Computed values

| formula | system | method | remark | E<sub>segr</sub> relative to Ti in the middle of the slab (negative means segregation is preferred) [eV per Ti] |
|---|---|---|---|---|
| free-standing (111) slab of polar orthorhombic (Pca21) ZrO<sub>2</sub> with 6 cation layers | polar axis c, with 1 × (OH⁻ added on the positive face and H⁺ added on the negative face), doped with 1 Ti for Zr per 46 Å² cell, dopants in the outermost cation layer at the polarization's positive face | r²SCAN+rVV10 | this method missed its lab check | -0.340 |
| a free-standing (111) film of 6 cation layers cut from polar orthorhombic (Pca21) HfO2 | polar axis c, with 1 × (OH⁻ added on the positive face and H⁺ added on the negative face), doped with 1 Ti for Hf per 45 Å² cell, dopants in the outermost cation layer at the polarization's positive face | r²SCAN+rVV10 | this method missed its lab check | -0.395 |